compound; symmetry; method; remark; ΔE_mix vs. P4/mmm CaCuO2 and P4/mmm CaCdO2 [meV/atom]
Ca2CdCuO4; Cmmm; AM05; doubtful: it includes the strain energy of another functional's geometry; -9.901